Simulation summary

Q: What does r²SCAN shifted to the HSE06 gap give for Cu3ZnF8 in P1?
A: The refractive index at long wavelengths is 1.55, the electronic permittivity is 2.41, the refractive index at 589 nm is 1.57, the birefringence at long wavelengths is 0.105, the birefringence at 589 nm is 0.118 and the Abbe number is 34.

Q: What does r²SCAN+rVV10 shifted to the HSE06 gap give for K3Na3MgBr8 in #166?
A: The refractive index at long wavelengths is 1.65, the electronic permittivity is 2.73, the refractive index at 589 nm is 1.68, the birefringence at long wavelengths is 0.006, the birefringence at 589 nm is 0.006 and the Abbe number is 38.

Q: What does r²SCAN+rVV10 shifted to the HSE06 gap give for C17H16O4S in Cc?
A: The refractive index at long wavelengths is 1.74, the electronic permittivity is 3.03, the refractive index at 589 nm is 1.78, the birefringence at long wavelengths is 0.126, the birefringence at 589 nm is 0.144 and the Abbe number is 26.

Task: estimate the r²SCAN+U shifted to the HSE06 gap result for CaFe3F9 in #11.
Answer: refractive index at long wavelengths 1.56, electronic permittivity 2.43, refractive index at 589 nm 1.58, birefringence at long wavelengths 0.045, birefringence at 589 nm 0.059 and onset of direct absorption at 1 per μm 3.63 eV

Q: What does r²SCAN shifted to the HSE06 gap give for Rb2NaNp3O12 in #166?
A: The refractive index at long wavelengths is 2.05, the electronic permittivity is 4.22, the refractive index at 589 nm is 2.18, the birefringence at long wavelengths is 0.149, the birefringence at 589 nm is 0.265 and the onset of direct absorption at 1 per μm is 3.02 eV.

Task: estimate the r²SCAN+U+rVV10 shifted to the HSE06 gap result for V3OF11 in #1.
Answer: refractive index at long wavelengths 1.76, electronic permittivity 3.10, refractive index at 589 nm 1.80, birefringence at long wavelengths 0.138, birefringence at 589 nm 0.142 and Abbe number 25

Q: What does r²SCAN+U shifted to the HSE06 gap give for Ca2Cr(PO4)2·2H2O in P-1?
A: The refractive index at long wavelengths is 1.64, the electronic permittivity is 2.68, the refractive index at 589 nm is 1.65, the birefringence at long wavelengths is 0.032, the birefringence at 589 nm is 0.032 and the Abbe number is 76.

Task: estimate the r²SCAN shifted to the HSE06 gap result for CaMgVO4F in C2/c.
Answer: refractive index at long wavelengths 1.85, electronic permittivity 3.42, refractive index at 589 nm 1.89, birefringence at long wavelengths 0.049, birefringence at 589 nm 0.051 and Abbe number 33

Task: estimate the r²SCAN shifted to the HSE06 gap result for ZrTiSnO6 in #102.
Answer: refractive index at long wavelengths 2.13, electronic permittivity 4.53, refractive index at 589 nm 2.19, birefringence at long wavelengths 0.118, birefringence at 589 nm 0.123 and Abbe number 26

Q: What does r²SCAN+rVV10 shifted to the HSE06 gap give for AsSBr in #14?
A: The refractive index at long wavelengths is 2.51, the electronic permittivity is 6.30, the refractive index at 589 nm is 2.69, the birefringence at long wavelengths is 0.289, the birefringence at 589 nm is 0.359 and the Abbe number is 11.

Task: estimate the r²SCAN+rVV10 shifted to the HSE06 gap result for YS2Br2 in #2.
Answer: refractive index at long wavelengths 2.08, electronic permittivity 4.33, refractive index at 589 nm 2.23, birefringence at long wavelengths 0.267, birefringence at 589 nm 0.423 and onset of direct absorption at 1 per μm 2.45 eV

Task: estimate the r²SCAN+rVV10 shifted to the HSE06 gap result for Ca2SiTe4 in #62.
Answer: refractive index at long wavelengths 2.46, electronic permittivity 6.07, refractive index at 589 nm 2.69, birefringence at long wavelengths 0.097, birefringence at 589 nm 0.133 and onset of direct absorption at 1 per μm 2.65 eV

Task: estimate the r²SCAN+rVV10 shifted to the HSE06 gap result for RbPuBr5 in #15.
Answer: refractive index at long wavelengths 1.97, electronic permittivity 3.87, refractive index at 589 nm 2.32, birefringence at long wavelengths 0.186, birefringence at 589 nm 0.602 and onset of direct absorption at 1 per μm 2.05 eV

Task: estimate the r²SCAN+rVV10 shifted to the HSE06 gap result for Eu4OCl6 in #186.
Answer: refractive index at long wavelengths 1.88, electronic permittivity 3.55, refractive index at 589 nm 1.94, birefringence at long wavelengths 0.021, birefringence at 589 nm 0.028 and Abbe number 17

Q: What does r²SCAN shifted to the HSE06 gap give for YBiO2F2 in P-4m2?
A: The refractive index at long wavelengths is 2.04, the electronic permittivity is 4.15, the refractive index at 589 nm is 2.09, the birefringence at long wavelengths is 0.009, the birefringence at 589 nm is 0.009 and the Abbe number is 26.

Task: estimate the r²SCAN+U shifted to the HSE06 gap result for βII-lithium iron orthosilicate.
Answer: refractive index at long wavelengths 1.70, electronic permittivity 2.90, refractive index at 589 nm 1.73, birefringence at long wavelengths 0.009, birefringence at 589 nm 0.010 and Abbe number 45

Task: estimate the r²SCAN shifted to the HSE06 gap result for Sc2Si9B36C in #8.
Answer: refractive index at long wavelengths 3.19, electronic permittivity 10.2, refractive index at 589 nm 3.81, birefringence at long wavelengths 0.120, birefringence at 589 nm 0.382 and onset of direct absorption at 1 per μm 1.67 eV

Q: What does r²SCAN shifted to the HSE06 gap give for MgSn(PO4)2 in #12?
A: The refractive index at long wavelengths is 1.68, the electronic permittivity is 2.81, the refractive index at 589 nm is 1.69, the birefringence at long wavelengths is 0.042, the birefringence at 589 nm is 0.043 and the Abbe number is 66.

Q: What does r²SCAN shifted to the HSE06 gap give for Na3Pu2TiS6 in #12?
A: The refractive index at long wavelengths is 2.57, the electronic permittivity is 6.62, the refractive index at 589 nm is 3.03, the birefringence at long wavelengths is 0.596, the birefringence at 589 nm is 1.795 and the onset of direct absorption at 1 per μm is 1.68 eV.

Q: What does r²SCAN shifted to the HSE06 gap give for PbPtNpO6 in P-31c?
A: The refractive index at long wavelengths is 2.44, the electronic permittivity is 5.93, the refractive index at 589 nm is 2.61, the birefringence at long wavelengths is 0.162, the birefringence at 589 nm is 0.197 and the Abbe number is 9.1.

Q: What does r²SCAN+rVV10 shifted to the HSE06 gap give for Fr2KAmCl6 in #225?
A: The refractive index at long wavelengths is 1.61, the electronic permittivity is 2.59, the refractive index at 589 nm is 1.63, the Abbe number is 47, the onset of direct absorption at 1 per μm is 3.20 eV and the calculated onset above band gap is 0.10 eV.

Task: estimate the r²SCAN+rVV10 shifted to the HSE06 gap result for Tl5Br4F in #139.
Answer: refractive index at long wavelengths 2.22, electronic permittivity 4.93, refractive index at 589 nm 2.37, birefringence at long wavelengths 0.023, birefringence at 589 nm 0.062 and onset of direct absorption at 1 per μm 2.46 eV

Task: estimate the r²SCAN+rVV10 shifted to the HSE06 gap result for C7H10Cl3NO4 in #144.
Answer: refractive index at long wavelengths 1.63, electronic permittivity 2.66, refractive index at 589 nm 1.65, birefringence at long wavelengths 0.036, birefringence at 589 nm 0.037 and Abbe number 57

Q: What does r²SCAN+rVV10 shifted to the HSE06 gap give for TlAgTe3 in #15?
A: The refractive index at long wavelengths is 4.25, the electronic permittivity is 18.0, the refractive index at 589 nm is 4.42, the birefringence at long wavelengths is 1.744, the birefringence at 589 nm is 1.429 and the onset of direct absorption at 1 per μm is 1.27 eV.